{"formula": "TaWAs2", "sg": "Pmn21", "xc": "vdW-DF2", "remark": "doubtful: it includes the strain energy of another functional's geometry", "energy relative to the composition-weighted average of WAs and TaAs in their Pnma forms [meV/atom]": -28.06}